| crystal | symmetry | case | functional | ¹⁷O A-tensor eigenvalue of smallest magnitude [MHz] | intermediate-magnitude principal value of the ¹⁷O hyperfine tensor [MHz] | largest-magnitude principal value of the ¹⁷O hyperfine tensor [MHz] | core-polarization contribution to the ¹⁷O isotropic hyperfine coupling constant [MHz] |
|---|---|---|---|---|---|---|---|
| zincite (zinc oxide) | - | Ru at the Zn position, charge 0, spin 2, about Cs symmetry, nucleus: O with 4 Zn at 1.98 to 1.99 Å, 3.11 Å from the atom with the most spin | HSE06 hybrid DFT | -3.67 | -3.68 | -6.12 | 0.35 |
| monoclinic hafnium oxide | P21/c, monoclinic | complex formed by Y at the Hf position and Mg at the Hf position, charge 0, spin 1/2, about C1 symmetry, nucleus: O with 3 Hf at 2.06 to 2.12 Å, 2.56 Å from the atom with the most spin | HSE06 hybrid DFT | -0.41 | -0.53 | -24.8 | 6.64 |